DFT results

| Compound | Method | Total energy with respect to the P41212 structure [meV atom⁻¹] |
|---|---|---|
| fluorite-type SiO<sub>2</sub> | MACE-MPA-0 (machine-learned potential) | 1159 |